[r2SCAN] trigonal ordered Cd₀.₂₅Zn₀.₇₅S₀.₇₅Te₀.₂₅ in P3m1, neutral Zn monovacancy (site 3 of 6), 48-atom supercell: mean radial displacement of the defect's first coordination shell (positive outward) = 0.063 Å, largest displacement magnitude among host-lattice atoms = 0.222 Å
[r²SCAN+rVV10] TaW4S9Te in R3m, neutral Te-on-W antisite (site 1 of 4), 45-atom cell: mean radial displacement of the defect's first coordination shell (positive outward) = 0.190 Å, largest displacement magnitude among host-lattice atoms = 0.247 Å
[r²SCAN+D3(BJ)] monoclinic Pt₃S₇SeSn in Cm, neutral Pt monovacancy (site 1 of 3), 24-atom supercell: mean radial displacement of the defect's first coordination shell (positive outward) = -0.142 Å, largest displacement magnitude among host-lattice atoms = 0.865 Å
[HSE06] triclinic cadmium mercury telluride Cd₅HgTe₆ in P1, neutral Te monovacancy (site 2 of 6), 24-atom supercell: mean radial displacement of the defect's first coordination shell (positive outward) = -0.194 Å, largest displacement magnitude among host-lattice atoms = 2.294 Å
[r2SCAN] Ga2AlN3 in C2221, neutral Ga-on-Al antisite, 48-atom cell: mean radial displacement of the defect's first coordination shell (positive outward) = 0.051 Å, largest displacement magnitude among host-lattice atoms = 0.052 Å
[r2SCAN] tetragonal Nb-W-Mo compound NbW₂Mo₅ in I4/mmm, neutral Nb on the W site, 32-atom supercell: mean radial displacement of the defect's first coordination shell (positive outward) = 0.018 Å, largest displacement magnitude among host-lattice atoms = 0.018 Å
[r2SCAN] Hf4BN3 in Pm-3m, neutral Hf vacancy (next to 6 N), 32-atom cell: mean radial displacement of the defect's first coordination shell (positive outward) = 0.126 Å, largest displacement magnitude among host-lattice atoms = 0.126 Å
[r2SCAN] monoclinic Pd-Cu-Ga compound Pd₅CuGa₆ in C2/m, neutral Ga monovacancy (8-fold site), 36-atom supercell: mean radial displacement of the defect's first coordination shell (positive outward) = -0.192 Å, largest displacement magnitude among host-lattice atoms = 2.459 Å
[r2SCAN] tetragonal Sr-Pd-Ag-Bi compound Sr₂Pd₃AgBi₄ in P4̄m2, neutral Pd monovacancy (5-fold site), 30-atom supercell: mean radial displacement of the defect's first coordination shell (positive outward) = -0.144 Å, largest displacement magnitude among host-lattice atoms = 0.498 Å
[r2SCAN] tetragonal ordered Ba₀.₇₅Ca₀.₂₅Se in P4/mmm, neutral Ba monovacancy (site 1 of 2), 32-atom supercell: mean radial displacement of the defect's first coordination shell (positive outward) = 0.145 Å, largest displacement magnitude among host-lattice atoms = 0.275 Å
[r2SCAN] triclinic rhenium phosphide Re₃P₄ in P1̄, neutral Re monovacancy (6-fold site), 35-atom supercell: mean radial displacement of the defect's first coordination shell (positive outward) = -0.005 Å, largest displacement magnitude among host-lattice atoms = 0.104 Å
[r2SCAN] monoclinic indium gallium antimonide InGa₆Sb₇ in Cm, neutral Ga monovacancy (site 4 of 6), 42-atom supercell: mean radial displacement of the defect's first coordination shell (positive outward) = -0.248 Å, largest displacement magnitude among host-lattice atoms = 0.344 Å
[r2SCAN] orthorhombic Au-Ag-Bi compound AuAg₁₄Bi in Amm2, neutral Ag monovacancy (site 3 of 7), 32-atom supercell: mean radial displacement of the defect's first coordination shell (positive outward) = -0.026 Å, largest displacement magnitude among host-lattice atoms = 0.167 Å
[r2SCAN] tetragonal Nb-Ru-Al compound Nb₃Ru₄Al in P4/mmm, neutral Nb monovacancy (14-fold site), 32-atom supercell: mean radial displacement of the defect's first coordination shell (positive outward) = -0.103 Å, largest displacement magnitude among host-lattice atoms = 0.218 Å
[r²SCAN+D3(BJ)] rhombohedral bismuth telluride Bi₁₀Te₃ in R3̄m, neutral Bi on the Te site (6-fold site), 52-atom supercell: mean radial displacement of the defect's first coordination shell (positive outward) = -0.032 Å, largest displacement magnitude among host-lattice atoms = 0.051 Å
[PBEsol] trigonal ordered HgS₀.₇₅Se₀.₂₅ in P3m1, neutral S monovacancy (site 1 of 6), 48-atom supercell: mean radial displacement of the defect's first coordination shell (positive outward) = -0.076 Å, largest displacement magnitude among host-lattice atoms = 1.160 Å